Simulation summary

Q: What does DFT-PBEsol give for gamma′-TiCo3?
A: The DOS near E_F (about ±0.4 eV) is 1.354 states/eV per atom, the spin polarisation of the electronic states near the Fermi level is -13.68 % and the largest local spin magnetic moment μ_spin is 0.265 Bohr magnetons.